Crystal, System, Theory, Remark, "E_b (>0 bound) vs. interstitial H at 5.7 Å in a-Si3N4, E_F = E_VBM(Al0.25Ga0.75N) [eV]"
an N dangling bond (backed by two Si) with added H near the interface of Si3N4 on the polar faces of Al0.25Ga0.75N, "3.4 Å into the amorphous Si3N4 from interface 2, the N face, (000-1), of Al0.25Ga0.75N against Si3N4", HSE06, one site in one model; the defect moves or rebonds away from this site; its rebonding leaves an atom further out short of a bond; a lower structure may be missing; a form with H as a separate proton is probably lower; not checked against measurements, -1.62